Pd2AgAl (P4/mmm) by r2SCAN => α²F-weighted log-average phonon energy from r2SCAN 15.4 meV, electron–phonon coupling constant times mean square phonon energy in r2SCAN 81 meV²
MgHf3O (Cmcm) by r2SCAN => α²F-weighted log-average phonon energy from r2SCAN 15.5 meV, clean-limit London penetration depth (r2SCAN) 73 nm, clean-limit coherence length (r2SCAN) 1356 nm, electron–phonon coupling constant times mean square phonon energy in r2SCAN 216 meV²
LaPtCuSn2 (P21/m) by r2SCAN => α²F-weighted log-average phonon energy from r2SCAN 9.0 meV, clean-limit London penetration depth (r2SCAN) 48 nm, clean-limit coherence length (r2SCAN) 1507 nm, electron–phonon coupling constant times mean square phonon energy in r2SCAN 63 meV²
YHf2N3 (P-3m1) by r2SCAN => α²F-weighted log-average phonon energy from r2SCAN 29.1 meV, clean-limit London penetration depth (r2SCAN) 36 nm, clean-limit coherence length (r2SCAN) 183 nm, Fermi-surface variation of the superconducting energy gap Δ calculated with r2SCAN 42 %, electron–phonon coupling constant times mean square phonon energy in r2SCAN 971 meV²
MgTi3N4 (Pm-3m) by r2SCAN => α²F-weighted log-average phonon energy from r2SCAN 38.7 meV, clean-limit London penetration depth (r2SCAN) 43 nm, clean-limit coherence length (r2SCAN) 208 nm, Fermi-surface variation of the superconducting energy gap Δ calculated with r2SCAN 115 %, electron–phonon coupling constant times mean square phonon energy in r2SCAN 1069 meV²
SrAu2Sb2 (P21/m) by r2SCAN => α²F-weighted log-average phonon energy from r2SCAN 5.1 meV, clean-limit London penetration depth (r2SCAN) 65 nm, clean-limit coherence length (r2SCAN) 566 nm, Fermi-surface variation of the superconducting energy gap Δ calculated with r2SCAN 59 %, electron–phonon coupling constant times mean square phonon energy in r2SCAN 43 meV²
SrPd4As2 (P42/mnm) by r2SCAN => α²F-weighted log-average phonon energy from r2SCAN 12.3 meV, electron–phonon coupling constant times mean square phonon energy in r2SCAN 77 meV²
BaPtGe3 (I4mm) by r2SCAN => α²F-weighted log-average phonon energy from r2SCAN 14.2 meV, clean-limit London penetration depth (r2SCAN) 50 nm, clean-limit coherence length (r2SCAN) 2853 nm, electron–phonon coupling constant times mean square phonon energy in r2SCAN 107 meV²
NiZnGa (P63/mmc) by r2SCAN => α²F-weighted log-average phonon energy from r2SCAN 11.5 meV, λ × mean-squared phonon energy 69.4 meV²
HfIrSi (Pnma) by r2SCAN => α²F-weighted log-average phonon energy from r2SCAN 14.1 meV, clean-limit London penetration depth (r2SCAN) 95 nm, clean-limit coherence length (r2SCAN) 30 nm, Fermi-surface variation of the superconducting energy gap Δ calculated with r2SCAN 23 %, electron–phonon coupling constant times mean square phonon energy in r2SCAN 336 meV²
HfZr4N5 (I4/m) by r2SCAN => α²F-weighted log-average phonon energy from r2SCAN 28.3 meV, clean-limit London penetration depth (r2SCAN) 34 nm, clean-limit coherence length (r2SCAN) 52 nm, Fermi-surface variation of the superconducting energy gap Δ calculated with r2SCAN 45 %, electron–phonon coupling constant times mean square phonon energy in r2SCAN 1206 meV²
TaGeSi (P3212) by r2SCAN => α²F-weighted log-average phonon energy from r2SCAN 18.9 meV, clean-limit London penetration depth (r2SCAN) 69 nm, clean-limit coherence length (r2SCAN) 73 nm, Fermi-surface variation of the superconducting energy gap Δ calculated with r2SCAN 26 %, electron–phonon coupling constant times mean square phonon energy in r2SCAN 349 meV²
Ta7W5 (P4/mmm) by r2SCAN => α²F-weighted log-average phonon energy from r2SCAN 13.7 meV, clean-limit London penetration depth (r2SCAN) 36 nm, clean-limit coherence length (r2SCAN) 313 nm, Fermi-surface variation of the superconducting energy gap Δ calculated with r2SCAN 56 %, electron–phonon coupling constant times mean square phonon energy in r2SCAN 150 meV²
AlB2-type HfB2 (P6/mmm) by r2SCAN => α²F-weighted log-average phonon energy from r2SCAN 39.2 meV, electron–phonon coupling constant times mean square phonon energy in r2SCAN 441 meV²
LaPt2B2C (I4/mmm) by r2SCAN => α²F-weighted log-average phonon energy from r2SCAN 21.4 meV, clean-limit London penetration depth (r2SCAN) 55 nm, clean-limit coherence length (r2SCAN) 44 nm, Fermi-surface variation of the superconducting energy gap Δ calculated with r2SCAN 96 %, electron–phonon coupling constant times mean square phonon energy in r2SCAN 1126 meV²
InZr4N3 (P63/mmc) by r2SCAN => α²F-weighted log-average phonon energy from r2SCAN 27.6 meV, clean-limit London penetration depth (r2SCAN) 93 nm, clean-limit coherence length (r2SCAN) 1990 nm, electron–phonon coupling constant times mean square phonon energy in r2SCAN 512 meV²
Ti4TaN5 (I4/m) by r2SCAN => α²F-weighted log-average phonon energy from r2SCAN 27.3 meV, clean-limit London penetration depth (r2SCAN) 38 nm, clean-limit coherence length (r2SCAN) 31 nm, Fermi-surface variation of the superconducting energy gap Δ calculated with r2SCAN 35 %, electron–phonon coupling constant times mean square phonon energy in r2SCAN 1179 meV²
211 MAX phase V2AlC by r2SCAN => α²F-weighted log-average phonon energy from r2SCAN 33.2 meV, clean-limit London penetration depth (r2SCAN) 56 nm, clean-limit coherence length (r2SCAN) 1411 nm, electron–phonon coupling constant times mean square phonon energy in r2SCAN 654 meV²
Nb2CAs MAX phase (P63/mmc) by r2SCAN => α²F-weighted log-average phonon energy from r2SCAN 26.6 meV, clean-limit London penetration depth (r2SCAN) 46 nm, clean-limit coherence length (r2SCAN) 623 nm, Fermi-surface variation of the superconducting energy gap Δ calculated with r2SCAN 29 %, electron–phonon coupling constant times mean square phonon energy in r2SCAN 542 meV²
La5AsS4 (I4/mmm) by r2SCAN => α²F-weighted log-average phonon energy from r2SCAN 14.4 meV, electron–phonon coupling constant times mean square phonon energy in r2SCAN 108 meV²
Zr2InN MAX phase by r2SCAN => α²F-weighted log-average phonon energy from r2SCAN 21.0 meV, clean-limit London penetration depth (r2SCAN) 63 nm, clean-limit coherence length (r2SCAN) 963 nm, electron–phonon coupling constant times mean square phonon energy in r2SCAN 359 meV²
Zr6ON (P-31c) by r2SCAN => α²F-weighted log-average phonon energy from r2SCAN 21.1 meV, electron–phonon coupling constant times mean square phonon energy in r2SCAN 205 meV²
ScHf5N6 (C2/m) by r2SCAN => α²F-weighted log-average phonon energy from r2SCAN 26.9 meV, clean-limit London penetration depth (r2SCAN) 34 nm, clean-limit coherence length (r2SCAN) 106 nm, Fermi-surface variation of the superconducting energy gap Δ calculated with r2SCAN 47 %, electron–phonon coupling constant times mean square phonon energy in r2SCAN 1096 meV²
Sc2SeS (R-3m) by r2SCAN => α²F-weighted log-average phonon energy from r2SCAN 17.5 meV, clean-limit London penetration depth (r2SCAN) 63 nm, clean-limit coherence length (r2SCAN) 360 nm, Fermi-surface variation of the superconducting energy gap Δ calculated with r2SCAN 72 %, electron–phonon coupling constant times mean square phonon energy in r2SCAN 209 meV²
Ti2ZnB2 (Cmmm) by r2SCAN => α²F-weighted log-average phonon energy from r2SCAN 37.8 meV, electron–phonon coupling constant times mean square phonon energy in r2SCAN 529 meV²
AlB2-type VB2 by r2SCAN => α²F-weighted log-average phonon energy from r2SCAN 43.9 meV, electron–phonon coupling constant times mean square phonon energy in r2SCAN 903 meV²
HfTaC2 (R-3m) by r2SCAN => α²F-weighted log-average phonon energy from r2SCAN 27.9 meV, clean-limit London penetration depth (r2SCAN) 38 nm, clean-limit coherence length (r2SCAN) 200 nm, Fermi-surface variation of the superconducting energy gap Δ calculated with r2SCAN 31 %, electron–phonon coupling constant times mean square phonon energy in r2SCAN 1215 meV²
LaPd3S4 (Pm-3n) by r2SCAN => α²F-weighted log-average phonon energy from r2SCAN 13.9 meV, clean-limit London penetration depth (r2SCAN) 96 nm, clean-limit coherence length (r2SCAN) 563 nm, electron–phonon coupling constant times mean square phonon energy in r2SCAN 189 meV²
kotulskite (PdTe) (P63/mmc) by r2SCAN => α²F-weighted log-average phonon energy from r2SCAN 9.4 meV, clean-limit London penetration depth (r2SCAN) 48 nm, clean-limit coherence length (r2SCAN) 75 nm, Fermi-surface variation of the superconducting energy gap Δ calculated with r2SCAN 34 %, electron–phonon coupling constant times mean square phonon energy in r2SCAN 111 meV²